Formula & System & Method & Remark & Result \\
\hline
Nb at the coincidence interface of Cu(111) with N-terminated TiN(111) & one solute atom per 0.66 nm², matched at 4:3 surface cells, rotated by 30°, TiN strained by -2.4% and -2.4% & RPBE & the same calculation in r2SCAN missed its lab check; an idealized interface, with no sites tried inside the TiN; may depend strongly on the coverage; the two sides sheared, so it depends on the coverage & change in ideal work of separation per segregant atom, Rice-Wang thermodynamic model, segregant on the TiN fracture surface (negative if embrittling) -0.56 eV \\
Sb at the coincidence interface of Mo(110) with Ti-terminated TiN(111) & one solute atom per 0.98 nm², matched at 14:13 surface cells, rotated by 0.8°, TiN strained by 0.2% and -2.7% & DFT-PBEsol & the same calculation in r2SCAN missed its lab check; an idealized interface, with no sites tried inside the TiN & change in ideal work of separation per segregant atom, Rice-Wang thermodynamic model, segregant on the TiN fracture surface (negative if embrittling) -1.58 eV \\
Al at the Ir(111)/TaN(0001) coincidence interface with N-terminated WC-type TaN & one impurity atom per 1.02 nm², near-coincidence match of 16:13 surface cells, in-plane rotation 13.9°, misfit accommodated by straining TaN 2.7% and 2.7% & RPBE & the same calculation in r2SCAN missed its lab check; an idealized interface, with no sites tried inside the TaN; the fracture surfaces are metastable & change in ideal work of separation per segregant atom, Rice-Wang thermodynamic model, segregant on the TaN fracture surface (negative if embrittling) 0.93 eV \\
Rh solute at the Σ5(310)[001] STGB in fcc Cu & area per solute atom of 0.81 nm² & RPBE & only its sign in r2SCAN was checked against measurements & Rice-Wang strengthening energy per solute atom (positive = strengthening, negative = embrittling), solute left at its as-cleaved site 0.60 eV \\
Mg in place of Ti at the coincidence-lattice heterointerface of C54 TiSi$_2$(001) and Si-terminated 3C-SiC(111) & solute density one per 0.59 nm², 3:7 coincidence cell, 10.7° rotation, SiC strained by 1.6% and 1%, cell setting with a shortest and c longest & DFT-r2SCAN & this method missed its lab check; an idealized interface, with no sites tried inside the SiC & change in ideal work of separation per segregant atom, Rice-Wang thermodynamic model, segregant on the TiSi$_2$ fracture surface (negative if embrittling) -1.13 eV; change in Griffith work of interfacial separation due to the solute, per unit area, solute on the TiSi$_2$ free surface after cleavage -0.31 J/m2 \\
W at the Rh(111)/TaN(0001) coincidence interface with Ta-terminated WC-type TaN & one impurity atom per 1.00 nm², near-coincidence match of 16:13 surface cells, in-plane rotation 13.9°, misfit accommodated by straining TaN 1.5% and 1.5% & DFT-r2SCAN & this method missed its lab check; an idealized interface, with no sites tried inside the TaN; the host has moments that may be an artifact; the conductor would break within itself first & change in ideal work of separation per segregant atom, Rice-Wang thermodynamic model, segregant on the TaN fracture surface (negative if embrittling) 2.46 eV; change in Griffith work of interfacial separation due to the solute, per unit area, solute on the TaN free surface after cleavage 0.39 J/m2 \\
V at the coincidence interface of Cu(111) with bcc Ta(110) & one solute atom per 0.78 nm², matched at 14:10 surface cells, rotated by 10.2°, Ta strained by 3.1% and -2.7% & DFT-PBEsol & the same calculation in r2SCAN missed its lab check; an idealized interface, with no sites tried inside the Ta; the conductor would break within itself first & Rice-Wang embrittlement energy per solute atom, signed negative for embrittlers and positive for cohesion enhancers, solute ending up on the Ta fracture surface 0.84 eV \\
Sb at the Σ13 (431)[-111] symmetric tilt grain boundary in bcc Mo & one solute atom per 1.01 nm² & RPBE & only its sign in r2SCAN was checked against measurements & free-surface minus interface segregation energy per solute atom (Rice-Wang, negative = embrittling), with the most stable site on either fracture surface -2.38 eV \\
In at the coherent Cu(111)–2 ML h-BN interface & one impurity atom per 0.66 nm², near-coincidence match of 1:1 surface cells, in-plane rotation 0°, misfit accommodated by straining BN 0.7% and 0.7% & RPBE+D4 & the same calculation in r2SCAN missed its lab check; an idealized interface, with no sites tried inside the BN; includes a transfer of charge that parted faces wouldn't have & change in ideal work of separation per segregant atom, Rice-Wang thermodynamic model, segregant on the BN fracture surface (negative if embrittling) 2.08 eV \\
B interstitial at the Si-terminated NiSi$_2$(111)–N-terminated TiN(111) coincidence interphase boundary & one impurity atom per 0.88 nm², near-coincidence match of 7:12 surface cells, in-plane rotation 10.9°, misfit accommodated by straining TiN -2.8% and -2.8% & DFT-r2SCAN & this method missed its lab check; an idealized interface, with no sites tried inside the TiN; the conductor would break within itself first; the fracture surfaces are metastable & change in ideal work of separation per segregant atom, Rice-Wang thermodynamic model, segregant on the NiSi$_2$ fracture surface (negative if embrittling) 0.59 eV; change in Griffith work of interfacial separation due to the solute, per unit area, solute on the NiSi$_2$ free surface after cleavage 0.11 J/m2 \\
Ni solute at the (21$\bar{3}$1) twin boundary in hexagonal close-packed Ru & area per solute atom of 0.93 nm² & DFT-r2SCAN & only its sign was checked against measurements; the host has moments that may be an artifact & free-surface minus interface segregation energy per solute atom (Rice-Wang, negative = embrittling), with the most stable site on either fracture surface -0.30 eV; ΔW$_{sep}$ (solute at its lowest-energy fracture-surface site) -0.05 J/m2 \\
Cu substituting for Co at the coincidence interface of Si-terminated CoSi2(111) with bcc Ta(110) & solute coverage 1 atom per 1.22 nm², 5:8 coincidence cell, 24.7° rotation, Ta strained 0.5% and -1.5% & DFT-r2SCAN & this method missed its lab check; an idealized interface, with no sites tried inside the Ta; the conductor would break within itself first & Rice-Wang embrittlement energy per solute atom, signed negative for embrittlers and positive for cohesion enhancers, solute ending up on the Ta fracture surface 0.44 eV; change in work of separation per unit area (solute on the Ta fracture surface) 0.06 J/m2 \\
In at the Mo(110)/TaN(0001) coincidence interface with Ta-terminated WC-type TaN & one impurity atom per 1.05 nm², near-coincidence match of 15:14 surface cells, in-plane rotation 0.4°, misfit accommodated by straining TaN 1.4% and -0.7% & RPBE & the same calculation in r2SCAN missed its lab check; an idealized interface, with no sites tried inside the TaN & Rice-Wang embrittlement energy per solute atom, signed negative for embrittlers and positive for cohesion enhancers, solute ending up on the Mo fracture surface -1.87 eV \\
interstitial N at the Σ9 symmetric tilt grain boundary (221)[1$\bar{1}$0] in NiAl (CsCl prototype) & area per solute atom of 0.74 nm² & RPBE & not checked against measurements; on the faces it's nearly two separate defects; the cut leaves faces that lie above the crystal's plain ones & free-surface minus interface segregation energy per solute atom (Rice-Wang, negative = embrittling), with the most stable site on either fracture surface -0.94 eV \\
Cl substituting for Si at the coincidence interface of tetragonal MoSi2(110) with Ru(0001) & one solute atom per 1.24 nm², matched at 7:19 surface cells, rotated by 4.2°, Ru strained by 1.6% and 1.3% & DFT-PBEsol & the same calculation in r2SCAN missed its lab check; an idealized interface, with no sites tried inside the Ru; the conductor would break within itself first & Rice-Wang embrittlement energy per solute atom, signed negative for embrittlers and positive for cohesion enhancers, solute ending up on the Ru fracture surface -3.05 eV \\
Si at the coincidence interface of Ru(0001) with TiN(001) & one solute atom per 1.01 nm², matched at 16:11 surface cells, rotated by 4.3°, TiN strained by 3.1% and -0.2% & DFT-r2SCAN & this method missed its lab check; an idealized interface, with no sites tried inside the TiN & change in ideal work of separation per segregant atom, Rice-Wang thermodynamic model, segregant on the TiN fracture surface (negative if embrittling) 2.37 eV; change in Griffith work of interfacial separation due to the solute, per unit area, solute on the TiN free surface after cleavage 0.37 J/m2 \\
Ta substituting for Al at the Σ3 (111)[1-10] symmetric tilt grain boundary in CsCl-type IrAl & one solute atom per 0.62 nm² & RPBE & not checked against measurements; the fracture surfaces are metastable & Rice-Wang strengthening energy per solute atom (positive = strengthening, negative = embrittling), solute left at its as-cleaved site 1.33 eV \\
Ni at the coincidence interface between Mo(110) and bilayer graphene & one solute atom in 1.12 nm², cells matched 16:22 at the surfaces, in-plane twist 6.2°, graphene strains -0.1% and -2.6% & r2SCAN+rVV10 & the same calculation in r2SCAN missed its lab check; an idealized interface, with no sites tried inside the graphene & per-solute change in Griffith work of fracture with the solute retained on the graphene surface (Rice-Wang theory, negative if embrittling) 3.79 eV; change in the ideal work of separation per unit area, solute on the graphene side of the fracture 0.54 J/m2 \\
Ru substituting for W at the tetragonal WSi$_2$(110)/Ta-terminated WC-type TaN(0001) coincidence interface & one impurity atom per 0.71 nm², near-coincidence match of 4:9 surface cells, in-plane rotation 0.2°, misfit accommodated by straining TaN 3.1% and 2.3% & DFT-PBEsol & the same calculation in r2SCAN missed its lab check; an idealized interface, with no sites tried inside the TaN; the conductor would break within itself first & change in ideal work of separation per segregant atom, Rice-Wang thermodynamic model, segregant on the TaN fracture surface (negative if embrittling) 2.08 eV \\
Ir segregant at the coincidence interface between Cu(111) and β-Si$_3$N$_4$(0001) & one impurity atom per 0.50 nm², near-coincidence match of 9:1 surface cells, in-plane rotation 0°, misfit accommodated by straining Si$_3$N$_4$ -0.3% and -0.3% & DFT-r2SCAN & this method missed its lab check; an idealized interface, with no sites tried inside the Si3N4; the conductor would break within itself first; the fracture surfaces are metastable; includes a transfer of charge that parted faces wouldn't have & change in ideal work of separation per segregant atom, Rice-Wang thermodynamic model, segregant on the Si$_3$N$_4$ fracture surface (negative if embrittling) 1.51 eV; change in Griffith work of interfacial separation due to the solute, per unit area, solute on the Si$_3$N$_4$ free surface after cleavage 0.49 J/m2 \\
C at the Ir/SiO$_2$ coincidence phase boundary, (111) plane of Ir against the O-terminated (0001) plane of α-quartz SiO$_2$ & one impurity atom per 0.83 nm², near-coincidence match of 13:4 surface cells, in-plane rotation 13.9°, misfit accommodated by straining SiO$_2$ -0.4% and -0.4% & RPBE & the same calculation in r2SCAN missed its lab check; an idealized interface, with no sites tried inside the SiO2; the partner has distorted; may depend strongly on the coverage; the fracture surfaces are metastable; the bare oxygen-rich face may have a lower form & Rice-Wang embrittlement energy per solute atom, signed negative for embrittlers and positive for cohesion enhancers, solute ending up on the Ir fracture surface 0.53 eV \\
Zr at the Mo(110)/Si-terminated 3C-SiC(111) coincidence interface & one impurity atom per 0.84 nm², near-coincidence match of 6:5 surface cells, in-plane rotation 19.5°, misfit accommodated by straining SiC 2.3% and 0.2% & DFT-r2SCAN & this method missed its lab check; an idealized interface, with no sites tried inside the SiC; includes a transfer of charge that parted faces wouldn't have & change in ideal work of separation per segregant atom, Rice-Wang thermodynamic model, segregant on the SiC fracture surface (negative if embrittling) 0.87 eV; change in Griffith work of interfacial separation due to the solute, per unit area, solute on the SiC free surface after cleavage 0.17 J/m2 \\
Mg at the Σ3 (112)[1-10] symmetric tilt grain boundary in bcc W & one solute atom per 0.74 nm² & DFT-PBEsol & only its sign in r2SCAN was checked against measurements & Rice-Wang strengthening energy per solute atom (positive = strengthening, negative = embrittling), solute left at its as-cleaved site -1.79 eV \\
Mg substituting for W at the (114)[1-10] symmetric tilt grain boundary in C11b WSi2 & one solute atom per 0.82 nm² & RPBE & not checked against measurements & free-surface minus interface segregation energy per solute atom (Rice-Wang, negative = embrittling), with the most stable site on either fracture surface -1.79 eV \\